Calculations on a self-supporting film (orientation (110), thickness 3.06 nm) of Au (space group #225) (21 atomic layers thick, [1-10] transport direction, T = 300 K) with RPBE on rescaled r²SCAN geometries (remark: not checked against measurements) yield a ballistic conductance per width G/W at -0.2 eV relative to the Fermi level of 33.6 G₀/nm, a ballistic conductance per width G/W at -0.1 eV relative to the Fermi level of 34.5 G₀/nm, a ballistic conductance per width G/W at +0.1 eV relative to the Fermi level of 35.2 G₀/nm and a ballistic conductance per width G/W at +0.2 eV relative to the Fermi level of 35.8 G₀/nm. With HSE06 on r²SCAN+rVV10 geometries, we obtain for rock salt-type Al0.67Sc0.33N:Ga (50% of cations) (σ = 0, single SQS configuration, Ga24Sc16Al8N48) (remark: this method missed its lab check) a calculated E_gap (counting any defect levels) of 3.0 eV. Calculations on the isolated neutral Mn–Zn diatomic system (pair energy minus the sum of the isolated-atom energies, lowest state found) with scalar-relativistic r²SCAN (remark: not checked against measurements) yield an interaction potential at an internuclear distance of 1.2 Å of 36.97 eV, an interaction potential at an internuclear distance of 1.3 Å of 24.40 eV, an interaction potential at an internuclear distance of 1.4 Å of 16.11 eV, an interaction potential at an internuclear distance of 1.5 Å of 10.83 eV, an interaction potential at an internuclear distance of 1.6 Å of 7.205 eV and an interaction potential at an internuclear distance of 1.8 Å of 3.141 eV. With ωB97M-V//ωB97X-D3(BJ), we obtain for the gas-phase dissociation Mg(iPr)Cl⁻ → Mg(iPr) + Cl⁻ (remark: not checked against measurements) a 0 K dissociation energy of 1.80 eV. Calculations on a Ga atom (bonded to 4 O; 2.62 Å from the defect) at interstitial H (charge +1; as a hydroxyl; nearest metals Zn at 2.4 Å, Zn at 2.5 Å, Ga at 2.6 Å, In at 2.7 Å and In at 2.8 Å) in a-InGaZnO (In:Ga:Zn = 4:2:3) with LAK on r²SCAN geometries (remark: such values missed their lab check; a learned potential made the glass) yield a ⁷¹Ga quadrupole coupling C_Q (eQV_zz/h) of 9.7 MHz. Calculations on the gas-phase dissociative electron attachment e⁻ + Ge(SMe)4 → Ge(SMe)3 + SMe⁻ with r²SCAN-D4//ωB97X-D3(BJ) (remark: not checked against measurements) yield a thermodynamic threshold energy at 0 K of 1.21 eV. With CCSD(T)//PBE0-D3(BJ), we obtain for the gas-phase reaction FeCp2 + NH3 → FeCp(NH2) + CpH (remark: not checked against measurements; a large T1 diagnostic; the products need a change of spin; the barrier from the reactants' complex may be much higher) a H_TS − ΣH(separated reactants) at 298 K, one step of 278.3 kJ/mol. With DFT-r2SCAN, we obtain for an O atom (bonded to 1 In and 3 Zn; 3.13 Å from the defect) at an O vacancy (charge 0; the missing O was bonded to 2 In and 2 Zn; nearest metals In at 1.4 Å, Zn at 2.1 Å, In at 2.7 Å, Zn at 3.2 Å and Zn at 3.3 Å) in a-InZnO (In:Zn = 1:3) (remark: such values missed their lab check; a learned potential made the glass; includes a lasting rearrangement of the glass) a ¹⁷O quadrupolar coupling constant C_Q of 2.43 MHz and an asymmetry parameter η of the electric field gradient tensor of 0.61. Calculations on an O atom (bonded to 2 Si at 1.64 to 1.66 Å with an angle of 145°; 1.7 Å from the defect's centre; 0.1 Å into the Si from the Si/SiO2 interface at the channel's upper face) at a Si dangling bond (backed by two Si and one O) (charge 0; spin moment 1 μB; 0.5 Å into the Si from the Si/SiO2 interface at the channel's upper face) in a stack of HfO2/SiO2 (La-doped) on Si(001) with DFT-HSE06 (remark: one small model of the interface) yield an O IAO charge (ground state) of -0.88 e. With r²SCAN (VASP), we obtain for interstitial copper at a (110) antiphase domain boundary in GaSb (space group #216) (charge state +1, relative to its most stable bulk site) (remark: not checked against measurements) a segregation energy at a site with 3 gallium and 3 antimony neighbours, 4.3 Å from the fault centre of -0.018 eV, a segregation energy at a site with 3 gallium and 3 antimony neighbours, 4.4 Å from the fault centre of 0.031 eV, a site energy at 5.4 Å from the fault center with 4 Sb neighbors of 0.186 eV, a segregation energy at a site with 3 gallium and 3 antimony neighbours, 5.4 Å from the fault centre of -0.013 eV, a segregation energy at a site with 3 gallium and 3 antimony neighbours, 6.5 Å from the fault centre of 0.008 eV and a site energy at 7.6 Å from the fault center with 4 Sb neighbors of 0.218 eV. Calculations on an O atom (bonded to 3 Ga at 1.85 to 1.92 Å) in amorphous InGaZnO4 of low density (5.53 g/cm³) (defect-free, quenched sample 8) with DFT-r2SCAN (remark: such values missed their lab check; a learned potential made the glass) yield a ¹⁷O quadrupolar coupling constant C_Q of 5.35 MHz and an asymmetry parameter η of the electric field gradient tensor of 0.14. With harmonic transition-state theory on RPBE//rev-vdW-DF2, we obtain for AlH(CH3)2Cl_ads → AlH(CH3)2_ads + Cl_ads on aluminum-terminated theta-phase CuAl2(001) a log10 of the backward rate constant in site⁻¹ s⁻¹ at 300 °C and unit coverages of 10.1. With HSE06 (partly with r²SCAN force constants) + T-matrix and Boltzmann transport, we obtain for Al-site Zn (Zn(Al)) in zincblende AlAs (space group #216) ([defect] = 1×10²⁰ cm⁻³, q = -1, ignoring scattering from mobile carriers) (remark: the same calculation in r2SCAN missed its lab check on dopants that give free carriers; the defect's scattering is probably a little low) a κ_lat(200 K) of 69.8 W m-1 K-1, a κ_lat(400 K) of 38.4 W m-1 K-1 and a κ_lat(600 K) of 26.7 W m-1 K-1. With DFT-r2SCAN, we obtain for C on Al's site next to interstitial O in α-Al2O3 (space group R-3c) (charge -1, C1 symmetry, local vibrational mode: the highest of 3, shared by the defect's O and C) a fraction of the mode's kinetic energy localized on the defect's C atom of 0.61, a fraction of the mode's kinetic energy localized on the defect's O atom of 0.39 and a polar angle θ of the displacement relative to c (defect C) of 63 deg. With DFT-r2SCAN, we obtain for a Ga atom (bonded to 4 O; 3.74 Å from the defect) at interstitial H (charge -1; as H on metal; nearest metals Zn at 1.6 Å, In at 1.8 Å, In at 3.2 Å, In at 3.4 Å and Ga at 3.5 Å) in amorphous In-Ga-Zn oxide (In:Ga:Zn = 2:1:1) (remark: not checked against measurements; a learned potential made the glass; usually not the lowest form at this charge; includes a lasting rearrangement of the glass; without the cell's charged background, about 0.2 eV higher per unit of positive charge; with the core hole its sign may differ) an initial-state gallium 1s core-electron binding energy minus its mean value in the film without defects of -0.37 eV and an initial-state Ga 1s core-level shift (CLS) from the same atom's binding energy in the pristine structure of -0.15 eV. Calculations on the gas-phase ion-pair formation e⁻ + GaMe2(AsH3) → GaMe(AsH3)⁺ + CH3⁻ + e⁻ with ωB97M-V//ωB97X-D3(BJ) (remark: not checked against measurements) yield a thermodynamic threshold energy at 0 K of 8.49 eV.